According to PET-OMat-S (machine-learned potential), B4N3P in Amm2 has an E_form of -0.58 eV per atom.